First-principles data

Within LDA + Kubo-Greenwood on PBEsol geometries, randomly located nitrogen interstitial defects (N_i) in copper (space group Fm3̄m) (12.0 defects per 100 lattice sites, static lattice, directionally averaged) (remark: not checked against measurements) is found to have a residual resistivity of 130 μΩ cm and a residual resistivity per defect concentration of 11 μΩ cm per % of sites.
A C atom (in C4H10AlO; bonded to 3 H and Al) of reacted AlMe2(OiPr) (split into C4H10AlO (on W) and CH3 (on W)) on clean (110) surface of tungsten (surface concentration Γ = 0.88 nm⁻²) was studied in r2SCAN+rVV10 (remark: other products may be lower), where its bond length C-H equals 1.09 Å, its bond length C-Al equals 1.96 Å and its height above the adsorbate-free surface's top heavy atom equals 4.1 Å.
Within r2SCAN, an O atom (bonded to 2 Ga and 2 Zn; 2.74 Å from the defect) at interstitial H (charge -1; as a hydroxyl; nearest metals Ga at 2.4 Å, Ga at 2.5 Å, Zn at 2.5 Å, Ga at 2.7 Å and Ga at 2.9 Å) in amorphous Ga-Zn-O with Ga:Zn = 1:1 (remark: not checked against measurements; a learned potential made the glass; metals trap two of the electrons, and in HSE06 such forms are almost never as stable as charge +1; includes a lasting rearrangement of the glass; without the cell's charged background, about 0.2 eV higher per unit of positive charge; with the core hole its sign may differ) is found to have an initial-state O 1s binding-energy shift (relative to its element's mean in the defect-free film) of 0.18 eV and an initial-state O 1s binding-energy shift (relative to the same atom without the defect) of -0.10 eV.
gaseous WCl5(AsH3) (name: (arsine)pentachlorotungsten) was studied in ωB97X-D3(BJ), where its largest Cl-W-Cl angle equals 175 degrees.
Within HSE06, Ni in an interstitial position (Niᵢ) in 4H-silicon carbide (4H polytype, charge +1, spin 1/2, about Cs symmetry, nucleus: Si with 4 C at 1.85 to 1.89 Å, 3.79 Å from the atom with the most spin, mean of 2 alike) (remark: the isotropic part lacks core polarization) is found to have a principal ²⁹Si hyperfine value (smallest in size) of -8.73 MHz, a principal ²⁹Si hyperfine value (middle in size) of -9.09 MHz and a principal ²⁹Si hyperfine value (largest in size) of -17.2 MHz.
Within ωB97M-V//ωB97X-D3(BJ), gaseous Ru(chd)(CO) (name: carbonyl(1,3-cyclohexadiene)ruthenium) is found to have a Ru 4d share of the orbital emptied by vertical ionization of 91 %, a C 2p share of the orbital emptied by vertical ionization of 4 % and a root-mean-square radius of the orbital emptied by vertical ionization of 1.2 Å.
A surface Zr atom (bonded to 6 O, and to O of the adsorbate; 1.1 Å below the adsorbate-free surface's top heavy atom; one of 2 alike) beside the adsorbed product of the step MoO2Cl2 → MoO2Cl* + Cl* on pristine monoclinic ZrO₂(1̄11) (surface concentration Γ = 0.75 nm⁻²) was studied in HSE06 ΔSCF on r2SCAN+rVV10 geometries (remark: its lab check passed, but had no case like this; the product may have lower forms; less sure for a transition metal in a compound), where its core-level Zr 3d5/2 binding-energy shift (relative to the substrate's own line) equals -0.08 eV.
Interstitial Ta in diamond cubic Si (space group Fd-3m) (net spin 1 μB at charge 0 and 0 μB at charge -1) was studied in r2SCAN (remark: such barriers missed their lab check, and real ones can be far lower), where its classical capture barrier from the configuration-coordinate curves (electron capture at charge 0) equals 0.01 eV, its Marcus capture barrier (electron capture at charge 0) equals 0.01 eV and its Marcus capture barrier (hole capture at charge -1) equals 1.44 eV.
(111) cleavage with Pt replacing Al atoms at the fracture plane in aluminum (space group Fm3̄m) (Γ_Pt = 3.63 nm⁻² (1 per 4 primitive 2D cells), cell charge q = 0, cut between atomic planes spaced by 2.30 Å, post-cleavage state with Pt on the geometry-optimized surface) was studied in r2SCAN, where its Bader charge of Pt equals -2.77 e, its shortest Pt-Al distance equals 2.584 Å and its height of Pt above the outermost host atom equals -0.29 Å.
Within LC-ωPBE-D3(BJ)/SMD//B3LYP-D4 with no outer waters, the aqueous conversion of [Cu(C2H7O7P2)(H2O)4]⁺ (octahedral, doublet, ligand bound by 1 alcohol OH and 1 phosphoryl O, protonated at coordinated alcohol O and phosphoryl O ×3) to [Cu(C2H7O7P2)(H2O)3]⁺ (square pyramidal, doublet, ligand bound by 2 phosphoryl O, protonated at alcohol O and phosphoryl O ×3) (balanced by liquid water; ligand, in any protonation state: 1-hydroxyethane-1,1-diphosphonate) (remark: not checked against measurements) is found to have a standard Gibbs energy change at 25 °C of -0.7 kJ/mol.
Within r2SCAN + T-matrix and Boltzmann transport, As on In's site in zinc-blende InP (space group F-43m) (neutral) (remark: this method missed its lab check) is found to have a threshold defect concentration (lowering the lattice thermal conductivity at 300 K by 10%) of 5.1e+17 cm⁻³ and a threshold defect concentration (lowering the lattice thermal conductivity at 300 K by 50%) of 1.4e+19 cm⁻³.
Within transition-state theory on rev-vdW-DF2//r2SCAN+rVV10, tetrakis(ethylmethylamido)hafnium adsorbed on a full inhibitor layer of acetic acid (bound by AcOH → C2H3O2* + ½ H2; 7.6 per nm²) on bare ruthenium(0001) (at a gas pressure of 10 Pa, in a 1.57 nm² simulation cell) (remark: not checked against measurements; the inhibitors move aside, over an unknown barrier; with estimated vibrations) is found to have a log10 of the equilibrium fractional coverage by the intact molecule, ignoring reactions (250 °C) of -11.8.
B in an interstitial position (Bᵢ) in zinc-blende aluminum arsenide (lowest-energy state along the hop path) was studied in HSE06 (remark: a rival form or path lies close; not checked against measurements), where its relaxation volume (charge +1, Fermi level at the valence band top) equals 19.3 Å³ and its relaxation volume (charge +1, Fermi level at the conduction band bottom) equals 15.9 Å³.
Within r2SCAN, N replacing O next to the O vacancy (N_{O}–V_{O}) in β-gallium oxide (space group C2/m) (lowest formation energy configuration for each q) (remark: the supercell may bias an open shell's anisotropy; not checked against measurements) is found to have a slope of the formation energy with tensile biaxial strain in the (001) plane (charge +2, Fermi level at the valence band top) of -87 meV/% and a slope of the formation energy with tensile strain under uniaxial stress along [100] (charge +2, Fermi level at the valence band top) of 0 meV/%.
Within r2SCAN, Si₃Ge (P-4m2) at a substitutional Ga doping level of 1.5×10²¹/cm³ (4.17% of Si positions) (ordered alloy, periodic array of neutral dopants, site beside 2 Si and 2 Ge, at the undoped r2SCAN lattice, site symmetry mm2, no spin-orbit coupling) (remark: not checked against measurements; another form is close in energy, and other methods may prefer it) is found to have a Fermi level below the valence band edge (undoped host with as many holes in rigid bands) of 0.430 eV and a density of states at the Fermi level (undoped host with as many holes in rigid bands) of 5.9e+21 per eV per cm³.
Be replacing In (Be_{In}) in bixbyite indium oxide (space group Ia3̄) (beryllium relaxed away from the ideal C2 indium position, -1 charged defects at 1×10²⁰ per cm³, scattering by free carriers omitted) was studied in PBEsol (partly with r2SCAN force constants) + T-matrix and Boltzmann transport (remark: the same calculation in r2SCAN missed its lab check on dopants that give free carriers; the defect's scattering is probably a little low), where its lattice thermal conductivity at 200 K equals 16.6 W/(m K), its lattice thermal conductivity at 400 K equals 8.08 W/(m K) and its lattice thermal conductivity at 600 K equals 5.59 W/(m K).
the coincidence interface of Mo(110) with N-terminated WC-type TaN(0001) (periodic interface cell with 15:14 surface cells, 0.4° between the lattices, TaN strain 1.4% × -0.7%) was studied in RPBE (remark: not checked against measurements; an idealized interface), where its work of cleaving inside the Mo, leaving its interfacial layer attached equals 5.21 J/m².
Within ωB97M-V//ωB97X-D3(BJ), the removal of one fluorine atom from an isolated ZrF₂Cl molecule to leave ZrFCl (remark: not checked against measurements) is found to have a bond dissociation energy at 0 K of 6.90 eV.
the fcc Cu(111) / ~10 Å melt-quenched W₂N / fcc Cu(111) junction (lowest-energy of 3 small structures, listed bottom→top, close-packed directions aligned, lower and upper leads twinned) was studied in r2SCAN (remark: a learned potential made the glass), where its net Bader charge per area of the lower Cu equals -1.2 e/nm², its net Bader charge per area of the W2N equals 2.4 e/nm² and its net Bader charge per area of the upper Cu equals -1.3 e/nm².
Within r2SCAN-D4//ωB97X-D3(BJ), the gas-phase dissociation 1,3-C4F6 → CF2CFCFCF + F (parent molecule: hexafluoro-1,3-butadiene) (remark: not checked against measurements) is found to have a bond dissociation energy at 0 K of 5.36 eV.
Within r2SCAN on r2SCAN+rVV10 geometries, a Cl atom (in Cl3Hf; bonded to Hf) of reacted HfCl4 (split into Cl3Hf (on Mo and O) and Cl (on Mo)) on Mo(110), with half a layer of O in threefold hollows (2×1) (coverage 0.89 per nm²) (remark: other products may be lower) is found to have a Bader charge of Cl (ground state) of -0.60 e, a Bader charge of Cl (with the core hole, counting its charge) of 0.04 e and an adsorbate's gain of Bader electrons with the core hole (which overstates the charge transfer) of 0.67.
Within ωB97X-D3(BJ), the transition structure for the gas-phase insertion reaction between ZrF₄ and SiH₂ to give Zr(SiH₂F)F₃ (step 2 of the 2-step singlet mechanism) is found to have a magnitude of the imaginary frequency of 100 cm-1 and a total Hirshfeld charge on the first reactant's atoms of -0.10 e.
wurtzite AlN with La on 8.33% of the cation sites (stress-free, one quasi-random Al44La4N48 cell) was studied in HSE06 (remark: not checked against measurements), where its lattice constant a equals 3.181 Å and its lattice constant c equals 5.068 Å.
Within r2SCAN+rVV10 with PBEsol's Born charges and ε∞, rutile-phase TiO₂ containing 2 Sc and 2 Sb in place of Ti atoms per 8 formula units (lowest arrangement found, stress-free, space group C2/m, the ideal rutile cell's axes a ≤ b, single domain at 0 K and fixed strain) (remark: this method missed its lab check; undoped rutile TiO2 comes out much too soft) is found to have a mean static permittivity of 42.1, a static permittivity along a of 47.1, a static permittivity along b of 47.1 and a static permittivity along c of 32.1.